Q: What does r2SCAN give for an In atom (neighbours O at 2.07, 2.11, 2.13, 2.17, 2.19 and 2.47 Å; nearest metal In at 3.23 Å; 5.08 Å from the defect) at an O vacancy with one H 2.0 Å away (charge 0; as H on metal; the missing O was bonded to 3 In and 1 Zn; the metals nearest to the vacant site are In at 1.9 Å, Ga at 1.9 Å, In at 2.5 Å, In at 3.0 Å and Zn at 3.0 Å) in amorphous In-Ga-Zn-O (In:Ga:Zn = 4:1:1) (remark: not checked against measurements; a learned potential made the glass; the structure isn't a minimum in HSE06; it may ionize in a larger cell; this method's Ga and In couplings were 30 to 70% too small in two measured radicals; the isotropic part lacks core polarization; this form is never the stable one in HSE06)?
A: The Fermi contact term for ¹¹⁵In is 37.0 MHz, the smallest-magnitude principal value of the ¹¹⁵In hyperfine tensor is 36.3 MHz, the principal value of A(¹¹⁵In) with the second-largest magnitude is 36.5 MHz and the ¹¹⁵In HFCC (largest-magnitude principal component) is 38.1 MHz.

Task: estimate the LAK on r2SCAN geometries result for an In atom (neighbours O at 2.14, 2.19, 2.23 and 2.42 Å; nearest metal Zn at 3.07 Å; 2.22 Å from the defect) with the most spin in its sphere at an O vacancy holding one H (charge 0; as H on metal; the missing O was bonded to 3 In; nearest metals In at 2.1 Å, In at 2.2 Å, In at 2.8 Å, In at 3.5 Å and Zn at 3.6 Å) in amorphous indium zinc oxide with an atomic In:Zn ratio of 1:5 (remark: not checked against measurements; a learned potential made the glass; it may ionize in a larger cell; the isotropic part lacks core polarization; this form is never the stable one in HSE06).
Answer: Fermi contact term for ¹¹⁵In 6540 MHz, smallest-magnitude principal value of the ¹¹⁵In hyperfine tensor 6450 MHz, principal value of A(¹¹⁵In) with the second-largest magnitude 6454 MHz and ¹¹⁵In HFCC (largest-magnitude principal component) 6715 MHz

Q: What does LAK on r2SCAN geometries give for an In atom (neighbours O at 2.05, 2.09, 2.11 and 2.11 Å; nearest metal Ga at 3.18 Å; 4.82 Å from the defect) at an O vacancy holding one H (charge 0; as H on metal; the missing O was bonded to 1 In and 2 Ga; nearest metals Ga at 1.8 Å, In at 2.2 Å, Ga at 2.3 Å, Ga at 3.3 Å and Ga at 3.7 Å) in amorphous In-Ga oxide (In:Ga = 1:2) (remark: not checked against measurements; a learned potential made the glass; the isotropic part lacks core polarization; this form is never the stable one in HSE06)?
A: The Fermi contact term for ¹¹⁵In is 33.0 MHz, the smallest-magnitude principal value of the ¹¹⁵In hyperfine tensor is 19.0 MHz, the principal value of A(¹¹⁵In) with the second-largest magnitude is 22.0 MHz and the ¹¹⁵In HFCC (largest-magnitude principal component) is 59.0 MHz.